| Compound | Symmetry | Method | Result |
|---|---|---|---|
| Fe6Ga5 | C2/m | DFT-r2SCAN | electron occupation of the 3d subshell per iron atom 6.7; barycentre of the filled part of the Fe 3d band referenced to the Fermi energy -2.78 eV; electron occupation of the 4s subshell per gallium atom 1.2; barycentre of the filled part of the Ga 4s band referenced to the Fermi energy -7.06 eV; electron occupation of the 4p subshell per gallium atom 2.4; barycentre of the filled part of the Ga 4p band referenced to the Fermi energy -4.00 eV |
| LaCu2In | Pmma | DFT-r2SCAN | electron occupation of the 5s subshell per indium atom 1.2; barycentre of the filled part of the In 5s band referenced to the Fermi energy -5.64 eV; electron occupation of the 5p subshell per indium atom 2.2; barycentre of the filled part of the In 5p band referenced to the Fermi energy -2.13 eV |
| Au2AgAl | I4/mmm | DFT-r2SCAN | electron occupation of the 5d subshell per gold atom 9.7; barycentre of the filled part of the Au 5d band referenced to the Fermi energy -5.12 eV; electron occupation of the 4d subshell per silver atom 9.8; barycentre of the filled part of the Ag 4d band referenced to the Fermi energy -5.08 eV; electron occupation of the 3p subshell per aluminum atom 2.6; barycentre of the filled part of the Al 3p band referenced to the Fermi energy -4.16 eV |
| UPS | P4/nmm | DFT-r2SCAN | electron occupation of the 6d subshell per uranium atom 2.4; electron occupation of the 5f subshell per uranium atom 3.0; barycentre of the filled part of the U 5f band referenced to the Fermi energy -0.67 eV; electron occupation of the 3p subshell per phosphorus atom 3.3; barycentre of the filled part of the P 3p band referenced to the Fermi energy -3.33 eV; electron occupation of the 3p subshell per sulfur atom 4.4 |
| Rb4Au2SbP | Amm2 | r2SCAN+rVV10 | electron occupation of the 5p subshell per antimony atom 4.4; occupied Sb 5p band center relative to the valence band maximum -1.48 eV; electron occupation of the 3p subshell per phosphorus atom 4.4; occupied P 3p band center relative to the valence band maximum -1.77 eV |
| Ag2NiVSe4 | P-42m | r2SCAN+rVV10 | electron occupation of the 4p subshell per selenium atom 4.6; occupied Se 4p band center relative to the valence band maximum -3.65 eV |
| C18H30N8NiO10 | P-1 | r2SCAN+rVV10 | electron occupation of the 2p subshell per nitrogen atom 3.6; occupied N 2p band center relative to the valence band maximum -5.19 eV; electron occupation of the 1s subshell per hydrogen atom 0.6; occupied H 1s band center relative to the valence band maximum -6.58 eV |
| TaGe | Immm | DFT-r2SCAN | electron occupation of the 5d subshell per tantalum atom 4.1; barycentre of the filled part of the Ta 5d band referenced to the Fermi energy -2.33 eV; electron occupation of the 4s subshell per germanium atom 1.3; barycentre of the filled part of the Ge 4s band referenced to the Fermi energy -9.44 eV; electron occupation of the 4p subshell per germanium atom 2.9; barycentre of the filled part of the Ge 4p band referenced to the Fermi energy -3.76 eV |
| Ti5NbIn6 | Immm | DFT-r2SCAN | electron occupation of the 3d subshell per titanium atom 2.9; barycentre of the filled part of the Ti 3d band referenced to the Fermi energy -1.38 eV; electron occupation of the 4d subshell per niobium atom 4.5; barycentre of the filled part of the Nb 4d band referenced to the Fermi energy -1.83 eV; electron occupation of the 5s subshell per indium atom 1.1; barycentre of the filled part of the In 5s band referenced to the Fermi energy -6.41 eV |
| Co2AsTe | P-6m2 | DFT-r2SCAN | electron occupation of the 3d subshell per cobalt atom 7.8; barycentre of the filled part of the Co 3d band referenced to the Fermi energy -2.23 eV; electron occupation of the 4s subshell per arsenic atom 1.8; barycentre of the filled part of the As 4s band referenced to the Fermi energy -11.35 eV; electron occupation of the 4p subshell per arsenic atom 3.7; barycentre of the filled part of the As 4p band referenced to the Fermi energy -3.92 eV |
| LiSr2InI6 | R3 | r2SCAN+rVV10 | electron occupation of the 5s subshell per indium atom 2.0; occupied In 5s band center relative to the valence band maximum -2.58 eV; electron occupation of the 5p subshell per indium atom 1.0; electron occupation of the 5p subshell per iodine atom 5.6; occupied I 5p band center relative to the valence band maximum -2.02 eV |
| ThPa3O8 | R-3m | DFT-r2SCAN | electron occupation of the 6d subshell per thorium atom 1.3; barycentre of the filled part of the Th 6d band referenced to the Fermi energy -6.92 eV; electron occupation of the 5f subshell per thorium atom 0.7; barycentre of the filled part of the Th 5f band referenced to the Fermi energy -5.59 eV; electron occupation of the 6d subshell per protactinium atom 1.4; barycentre of the filled part of the Pa 6d band referenced to the Fermi energy -7.07 eV |
| Mg4Pd5In | P4/mmm | DFT-r2SCAN | electron occupation of the 4d subshell per palladium atom 9.6; barycentre of the filled part of the Pd 4d band referenced to the Fermi energy -3.22 eV; electron occupation of the 5s subshell per indium atom 1.1; barycentre of the filled part of the In 5s band referenced to the Fermi energy -6.59 eV; electron occupation of the 5p subshell per indium atom 2.3; barycentre of the filled part of the In 5p band referenced to the Fermi energy -3.68 eV |
| LuCoO2 | R-3m | r2SCAN+U | electron occupation of the 5d subshell per lutetium atom 1.3; occupied Lu 5d band center relative to the valence band maximum -5.22 eV; electron occupation of the 4f subshell per lutetium atom 14; occupied Lu 4f band center relative to the valence band maximum -4.24 eV; electron occupation of the 3d subshell per cobalt atom 7.5; occupied Co 3d band center relative to the valence band maximum -2.71 eV |
| ZrPd15Sn4 | P4/mmm | DFT-r2SCAN | electron occupation of the 5p subshell per tin atom 2.4; barycentre of the filled part of the Sn 5p band referenced to the Fermi energy -4.41 eV |
| Fr3CrF7 | Pbam | r2SCAN+U | electron occupation of the 3d subshell per chromium atom 3.7; occupied Cr 3d band center relative to the valence band maximum -3.53 eV; electron occupation of the 2p subshell per fluorine atom 5.6; occupied F 2p band center relative to the valence band maximum -2.84 eV |